Relaxed structures from a DFT study of NiCp2 adsorbed on bare TiN(100)

They can include metastable forms and reference structures, such as a clean host or a free molecule. Learned potentials proposed many of the starting structures, and made any amorphous part.

A slab (C10H10N52NiTi52), relaxed in r2SCAN+rVV10 with the first 52 atoms held:
125
Lattice="10.77 0 0 0 10.77 0 0 0 27" pbc="T T F"
N 0 0 5
Ti 2.071 0.414 5
N 4.142 0.828 5
Ti 6.213 1.243 5
N 8.285 1.657 5
Ti 10.356 2.071 5
N 1.657 2.485 5
Ti 3.728 2.9 5
N 5.799 3.314 5
Ti 7.87 3.728 5
N 9.941 4.142 5
Ti 1.243 4.557 5
N 3.314 4.971 5
Ti 5.385 5.385 5
N 7.456 5.799 5
Ti 9.527 6.213 5
N 0.828 6.628 5
Ti 2.9 7.042 5
N 4.971 7.456 5
Ti 7.042 7.87 5
N 9.113 8.285 5
Ti 0.414 8.699 5
N 2.485 9.113 5
Ti 4.557 9.527 5
N 6.628 9.941 5
Ti 8.699 10.356 5
Ti 0 0 7.112
N 2.071 0.414 7.112
Ti 4.142 0.828 7.112
N 6.213 1.243 7.112
Ti 8.285 1.657 7.112
N 10.356 2.071 7.112
Ti 1.657 2.485 7.112
N 3.728 2.9 7.112
Ti 5.799 3.314 7.112
N 7.87 3.728 7.112
Ti 9.941 4.142 7.112
N 1.243 4.557 7.112
Ti 3.314 4.971 7.112
N 5.385 5.385 7.112
Ti 7.456 5.799 7.112
N 9.527 6.213 7.112
Ti 0.828 6.628 7.112
N 2.9 7.042 7.112
Ti 4.971 7.456 7.112
N 7.042 7.87 7.112
Ti 9.113 8.285 7.112
N 0.414 8.699 7.112
Ti 2.485 9.113 7.112
N 4.557 9.527 7.112
Ti 6.628 9.941 7.112
N 8.699 10.356 7.112
Ti 2.062 0.404 9.223
N 4.143 0.828 9.232
Ti 6.233 1.236 9.212
Ti 10.335 2.067 9.225
N 1.652 2.481 9.238
Ti 3.733 2.898 9.215
N 5.801 3.314 9.23
Ti 7.872 3.71 9.229
N 9.94 4.14 9.242
Ti 1.241 4.555 9.217
N 3.315 4.971 9.232
Ti 5.39 5.388 9.214
N 7.459 5.801 9.24
Ti 9.53 6.218 9.232
Ti 2.892 7.049 9.221
N 4.974 7.459 9.235
Ti 7.044 7.888 9.22
Ti 0.411 8.698 9.245
Ti 4.573 9.534 9.222
Ti 8.691 10.364 9.233
N 10.766 0 9.27
N 8.285 1.656 9.258
N 0.828 6.626 9.256
N 9.113 8.287 9.271
N 2.489 9.115 9.254
N 6.629 9.943 9.256
Ti 4.135 0.837 11.216
Ti 1.659 2.488 11.226
Ti 5.798 3.322 11.216
Ti 9.931 4.131 11.235
Ti 3.324 4.969 11.218
Ti 7.461 5.8 11.228
Ti 4.984 7.453 11.221
Ti 10.761 0.028 11.3
N 6.182 1.268 11.258
Ti 0.833 6.577 11.28
N 2.924 7.026 11.322
Ti 9.08 8.293 11.298
N 0.409 8.701 11.269
Ti 2.538 9.123 11.278
Ti 6.624 9.953 11.346
N 8.691 10.36 11.295
N 2.077 0.426 11.362
Ti 8.271 1.643 11.355
N 10.357 2.072 11.381
N 3.732 2.899 11.378
N 7.86 3.735 11.381
N 1.248 4.554 11.386
N 5.384 5.387 11.374
N 9.523 6.201 11.372
N 7.044 7.864 11.374
N 4.552 9.531 11.386
Ni 0.635 8.593 13.066
H 5.809 1.349 13.828
C 6.732 0.787 13.866
C 8.032 1.344 13.909
H 3.426 8.253 13.926
C 6.836 10.154 13.939
H 1.833 6.064 13.973
C 8.936 0.262 14.141
H 8.252 2.395 14.057
H 6.004 9.474 14.08
C 1.545 7.07 14.246
C 2.388 8.226 14.225
C 8.214 9.846 14.155
H 10.008 0.365 14.251
H 8.615 8.849 14.276
C 0.296 7.454 14.818
C 1.652 9.313 14.779
H 2.022 10.317 14.924
H 10.226 6.8 14.997
C 0.367 8.833 15.152
H 10.357 9.411 15.618

A slab (C10H10N52NiTi52), relaxed in r2SCAN+rVV10 with the first 52 atoms held:
125
Lattice="10.77 0 0 0 10.77 0 0 0 27" pbc="T T F"
N 0 0 5
Ti 2.071 0.414 5
N 4.142 0.828 5
Ti 6.213 1.243 5
N 8.285 1.657 5
Ti 10.356 2.071 5
N 1.657 2.485 5
Ti 3.728 2.9 5
N 5.799 3.314 5
Ti 7.87 3.728 5
N 9.941 4.142 5
Ti 1.243 4.557 5
N 3.314 4.971 5
Ti 5.385 5.385 5
N 7.456 5.799 5
Ti 9.527 6.213 5
N 0.828 6.628 5
Ti 2.9 7.042 5
N 4.971 7.456 5
Ti 7.042 7.87 5
N 9.113 8.285 5
Ti 0.414 8.699 5
N 2.485 9.113 5
Ti 4.557 9.527 5
N 6.628 9.941 5
Ti 8.699 10.356 5
Ti 0 0 7.112
N 2.071 0.414 7.112
Ti 4.142 0.828 7.112
N 6.213 1.243 7.112
Ti 8.285 1.657 7.112
N 10.356 2.071 7.112
Ti 1.657 2.485 7.112
N 3.728 2.9 7.112
Ti 5.799 3.314 7.112
N 7.87 3.728 7.112
Ti 9.941 4.142 7.112
N 1.243 4.557 7.112
Ti 3.314 4.971 7.112
N 5.385 5.385 7.112
Ti 7.456 5.799 7.112
N 9.527 6.213 7.112
Ti 0.828 6.628 7.112
N 2.9 7.042 7.112
Ti 4.971 7.456 7.112
N 7.042 7.87 7.112
Ti 9.113 8.285 7.112
N 0.414 8.699 7.112
Ti 2.485 9.113 7.112
N 4.557 9.527 7.112
Ti 6.628 9.941 7.112
N 8.699 10.356 7.112
Ti 2.059 0.399 9.225
N 4.143 0.827 9.237
Ti 6.231 1.245 9.227
Ti 10.338 2.077 9.229
N 1.655 2.483 9.236
Ti 3.737 2.897 9.216
N 5.805 3.315 9.237
Ti 7.88 3.718 9.233
N 9.943 4.145 9.245
Ti 1.236 4.565 9.211
N 3.315 4.97 9.232
Ti 5.389 5.385 9.214
N 7.459 5.799 9.241
Ti 9.541 6.217 9.217
Ti 2.881 7.043 9.238
N 4.968 7.457 9.241
Ti 7.038 7.88 9.221
N 9.11 8.285 9.25
Ti 4.561 9.53 9.227
N 6.627 9.945 9.246
Ti 8.702 10.367 9.203
N 8.286 1.66 9.25
N 0.829 6.628 9.274
Ti 0.41 8.685 9.258
N 2.484 9.11 9.252
N 0 10.767 9.268
Ti 4.14 0.835 11.226
Ti 1.664 2.475 11.214
Ti 5.807 3.316 11.227
Ti 3.322 4.967 11.216
Ti 7.46 5.791 11.234
Ti 4.983 7.454 11.233
Ti 2.528 9.122 11.249
N 8.692 10.355 11.241
Ti 10.742 0.017 11.314
N 6.199 1.259 11.339
Ti 8.297 1.648 11.316
N 10.373 2.086 11.35
Ti 9.943 4.158 11.278
N 1.274 4.532 11.286
N 9.507 6.217 11.298
Ti 9.034 8.277 11.277
N 0.438 8.704 11.325
Ti 6.637 9.964 11.277
N 2.077 0.417 11.385
N 3.733 2.899 11.375
N 7.866 3.734 11.383
N 5.384 5.384 11.377
Ti 0.822 6.598 11.385
N 2.91 7.037 11.384
N 7.034 7.864 11.375
N 4.563 9.534 11.398
Ni 10.711 8.561 13.088
H 10.53 3.835 13.619
H 1.837 5.527 13.732
C 8.323 1.16 13.788
H 8.062 2.214 13.83
C 7.404 0.07 13.92
H 6.324 0.158 13.932
C 10.475 4.897 13.859
C 0.797 5.798 13.851
C 9.62 0.64 13.976
H 10.524 1.225 14.084
C 8.127 9.678 14.166
C 9.524 10.008 14.181
H 7.704 8.697 14.327
C 9.364 5.547 14.429
C 0.352 7.025 14.442
H 8.381 5.115 14.565
C 9.751 6.836 14.807
H 10.283 9.462 14.761
H 1.041 7.716 14.931
H 9.142 7.542 15.35

A slab (C10H10N52NiTi52), relaxed in rev-vdW-DF2 with the first 52 atoms held:
125
Lattice="10.7851 0 0 0 10.7851 0 0 0 27.0378" pbc="T T F"
N 0 0 5.007
Ti 2.074 0.415 5.007
N 4.148 0.829 5.007
Ti 6.222 1.245 5.007
N 8.297 1.659 5.007
Ti 10.37 2.074 5.007
N 1.659 2.489 5.007
Ti 3.733 2.904 5.007
N 5.807 3.319 5.007
Ti 7.881 3.733 5.007
N 9.955 4.148 5.007
Ti 1.245 4.563 5.007
N 3.319 4.978 5.007
Ti 5.393 5.393 5.007
N 7.466 5.807 5.007
Ti 9.54 6.222 5.007
N 0.829 6.637 5.007
Ti 2.904 7.052 5.007
N 4.978 7.466 5.007
Ti 7.052 7.881 5.007
N 9.126 8.297 5.007
Ti 0.415 8.711 5.007
N 2.489 9.126 5.007
Ti 4.563 9.54 5.007
N 6.637 9.955 5.007
Ti 8.711 10.37 5.007
Ti 0 0 7.122
N 2.074 0.415 7.122
Ti 4.148 0.829 7.122
N 6.222 1.245 7.122
Ti 8.297 1.659 7.122
N 10.37 2.074 7.122
Ti 1.659 2.489 7.122
N 3.733 2.904 7.122
Ti 5.807 3.319 7.122
N 7.881 3.733 7.122
Ti 9.955 4.148 7.122
N 1.245 4.563 7.122
Ti 3.319 4.978 7.122
N 5.393 5.393 7.122
Ti 7.466 5.807 7.122
N 9.54 6.222 7.122
Ti 0.829 6.637 7.122
N 2.904 7.052 7.122
Ti 4.978 7.466 7.122
N 7.052 7.881 7.122
Ti 9.126 8.297 7.122
N 0.415 8.711 7.122
Ti 2.489 9.126 7.122
N 4.563 9.54 7.122
Ti 6.637 9.955 7.122
N 8.711 10.37 7.122
Ti 2.062 0.4 9.234
N 4.149 0.829 9.25
Ti 6.239 1.246 9.236
Ti 10.353 2.08 9.24
N 1.657 2.486 9.248
Ti 3.741 2.901 9.223
N 5.813 3.32 9.25
Ti 7.892 3.723 9.242
Ti 1.237 4.572 9.221
N 3.319 4.977 9.245
Ti 5.397 5.393 9.223
Ti 9.554 6.225 9.229
Ti 2.885 7.053 9.247
Ti 7.047 7.892 9.229
Ti 4.568 9.544 9.236
Ti 8.713 10.382 9.214
N 8.298 1.662 9.26
N 9.957 4.151 9.257
N 7.469 5.808 9.254
N 0.83 6.637 9.284
N 4.975 7.467 9.254
N 9.122 8.296 9.261
Ti 0.411 8.697 9.266
N 2.487 9.123 9.266
N 6.636 9.96 9.258
N -0.001 10.782 9.277
Ti 4.146 0.836 11.239
Ti 1.668 2.48 11.228
Ti 5.813 3.322 11.24
Ti 3.328 4.973 11.23
Ti 7.47 5.8 11.247
Ti 4.988 7.464 11.247
Ti 10.76 0.02 11.32
Ti 8.307 1.65 11.324
Ti 9.957 4.164 11.292
N 1.276 4.54 11.305
N 9.519 6.227 11.322
Ti 9.048 8.291 11.286
N 0.437 8.716 11.34
Ti 2.531 9.134 11.263
Ti 6.646 9.977 11.292
N 8.705 10.371 11.262
N 2.08 0.418 11.398
N 6.207 1.261 11.351
N 10.387 2.088 11.371
N 3.738 2.903 11.389
N 7.877 3.739 11.399
N 5.391 5.392 11.391
Ti 0.823 6.605 11.388
N 2.913 7.047 11.398
N 7.044 7.875 11.387
N 4.569 9.547 11.412
Ni 10.73 8.598 13.115
H 10.614 3.825 13.623
C 8.271 1.134 13.805
H 7.991 2.191 13.848
H 1.844 5.608 13.75
C 7.363 0.025 13.916
H 6.274 0.099 13.925
C 10.512 4.889 13.871
C 0.785 5.838 13.869
C 9.576 0.634 14.018
H 10.475 1.237 14.142
C 8.103 9.656 14.177
C 9.499 10.008 14.22
H 7.689 8.663 14.338
C 9.378 5.486 14.47
C 0.294 7.04 14.49
H 8.407 5.008 14.609
H 10.249 9.481 14.839
C 9.718 6.784 14.87
H 0.967 7.738 15.008
H 9.077 7.466 15.421

A slab (C10H10N52NiTi52), relaxed in vdW-DF2 with the first 52 atoms held:
125
Lattice="11.0371 0 0 0 11.0371 0 0 0 27.6696" pbc="T T F"
N 0 0 5.124
Ti 2.122 0.424 5.124
N 4.245 0.849 5.124
Ti 6.367 1.274 5.124
N 8.491 1.698 5.124
Ti 10.613 2.122 5.124
N 1.698 2.547 5.124
Ti 3.821 2.972 5.124
N 5.943 3.396 5.124
Ti 8.065 3.821 5.124
N 10.188 4.245 5.124
Ti 1.274 4.67 5.124
N 3.396 5.094 5.124
Ti 5.519 5.519 5.124
N 7.641 5.943 5.124
Ti 9.763 6.367 5.124
N 0.849 6.792 5.124
Ti 2.972 7.217 5.124
N 5.094 7.641 5.124
Ti 7.217 8.065 5.124
N 9.339 8.491 5.124
Ti 0.424 8.915 5.124
N 2.547 9.339 5.124
Ti 4.67 9.763 5.124
N 6.792 10.188 5.124
Ti 8.915 10.613 5.124
Ti 0 0 7.288
N 2.122 0.424 7.288
Ti 4.245 0.849 7.288
N 6.367 1.274 7.288
Ti 8.491 1.698 7.288
N 10.613 2.122 7.288
Ti 1.698 2.547 7.288
N 3.821 2.972 7.288
Ti 5.943 3.396 7.288
N 8.065 3.821 7.288
Ti 10.188 4.245 7.288
N 1.274 4.67 7.288
Ti 3.396 5.094 7.288
N 5.519 5.519 7.288
Ti 7.641 5.943 7.288
N 9.763 6.367 7.288
Ti 0.849 6.792 7.288
N 2.972 7.217 7.288
Ti 5.094 7.641 7.288
N 7.217 8.065 7.288
Ti 9.339 8.491 7.288
N 0.424 8.915 7.288
Ti 2.547 9.339 7.288
N 4.67 9.763 7.288
Ti 6.792 10.188 7.288
N 8.915 10.613 7.288
Ti 2.107 0.408 9.447
Ti 3.826 2.973 9.434
Ti 5.532 5.521 9.444
N 0.001 0.003 9.487
N 4.243 0.847 9.475
Ti 6.382 1.273 9.451
N 8.489 1.699 9.479
Ti 10.589 2.144 9.451
N 1.697 2.548 9.474
N 5.949 3.397 9.475
Ti 8.087 3.816 9.46
N 10.188 4.244 9.483
Ti 1.249 4.677 9.451
N 3.396 5.095 9.476
N 7.644 5.941 9.487
Ti 9.767 6.352 9.454
N 0.845 6.79 9.498
Ti 2.96 7.218 9.463
N 5.096 7.64 9.483
Ti 7.218 8.07 9.452
N 9.338 8.487 9.487
Ti 0.416 8.905 9.5
N 2.543 9.334 9.492
Ti 4.669 9.761 9.453
N 6.79 10.188 9.48
Ti 8.928 10.618 9.45
Ti 4.237 0.853 11.505
Ti 1.715 2.566 11.498
Ti 5.937 3.395 11.504
Ti 3.412 5.098 11.505
Ti 7.657 5.921 11.549
Ti 5.113 7.634 11.52
Ti 2.582 9.324 11.534
Ti 6.787 10.207 11.547
N 8.884 10.63 11.523
Ti 0.011 0.081 11.579
N 2.129 0.437 11.634
N 6.353 1.281 11.619
Ti 8.478 1.683 11.57
N 10.625 2.121 11.627
N 3.825 2.971 11.64
N 8.051 3.807 11.617
N 1.301 4.653 11.602
N 9.75 6.371 11.575
Ti 0.837 6.735 11.574
N 7.218 8.063 11.646
Ti 9.268 8.467 11.562
Ti 10.18 4.246 11.664
N 5.518 5.512 11.651
N 2.982 7.205 11.657
N 0.462 8.884 11.656
N 4.67 9.766 11.665
Ni 10.77 9.451 13.374
H 10.602 3.443 14.132
C 10.29 4.48 14.097
H 8.054 2.078 14.213
C 8.411 1.063 14.339
H 6.5 10.904 14.317
H 1.225 5.532 14.386
C 0.145 5.581 14.4
C 7.577 10.921 14.431
H 8.077 4.31 14.469
C 8.967 4.922 14.468
C 9.712 0.701 14.698
H 10.547 1.373 14.832
C 8.371 9.85 14.825
C 9.043 6.248 14.905
C 10.414 6.653 14.877
H 8.023 8.852 15.028
C 9.749 10.309 14.961
H 10.806 7.597 15.226
H 8.209 6.838 15.252
H 10.424 9.894 15.709
